Simulation summary

LiAgF5 in P4/n was studied in r2SCAN, where its maximum local magnetic moment equals 0.12 Bohr magnetons, its magnetisation μ0M equals 0.00 T and its energy of the lowest non-ferromagnetic order relative to the ferromagnetic state equals -20 meV per magnetic atom.